Computed values

GaSBr (space group Pmmn) by HSE03 => theoretical energy gap 2.10 eV
MnFeNi6 (space group P4/mmm) by SevenNet-l3i5 (machine-learned potential) => B_0 177 GPa
BaSrTi₂O₆ (BST50) (space group P4/mmm) by hybrid DFT (HSE06) => theoretical energy gap 3.08 eV [observed: Ba0.5Sr0.5TiO3 (alloy, Pm-3m): optical gap 3.96 eV (film)]
Co₆IrNi (space group P-6m2) by PET-OMat-S (machine-learned potential) (remark: without LO-TO splitting) => maximum zone-center phonon frequency (no LO-TO splitting) 264 1/cm
LiInTe₂ (lithium indium telluride) (space group P4/mmm) by DFT (PBEsol) (remark: doubtful) => density of states within about 0.4 eV of the Fermi energy 0.463 states/eV per atom
InGaBi₂ (space group P4/mmm), biaxial ε_∥ = +1.5%, (001) plane by PET-OMat-S (machine-learned potential) (remark: doubtful: it relaxed to a cell whose proportions differ from the given one's by over 8%) => strain energy 1.916 meV/atom, mean biaxial stress (tension positive) 0.732 GPa
NbWMoC₃ (space group P3m1) by DFT (PBEsol) => cell volume per atom 10.5 Å3/atom
InGaS₂ (space group P-6m2), -3.6% uniaxial deformation along [0001] by PET-OMAD-S+D3(BJ) (machine-learned potential) => cell volume per atom 21.7 Å3/atom
Dy₂O₂Te (dysprosium oxytelluride) (space group I4/mmm), biaxial ε_∥ = +1.5%, (001) plane by DFT (PBE) => theoretical energy gap 0.00 eV
ThB₁₂ (thorium dodecaboride) (space group Fm-3m) by r2SCAN+SOC => heat of formation -0.26 eV per atom
TiTaNb₂N₄ (space group P4/mmm), pressurized to 6 GPa by DFT (PBE) => density of states within about 0.2 eV of the Fermi energy 0.454 states/eV per atom
In₃GaAsBi₃ (space group Pmm2), constrained to the In₃GaAsSb₃ lattice by SCAN (remark: doubtful) => density of states within about 0.2 eV of the Fermi energy 0.088 states/eV per atom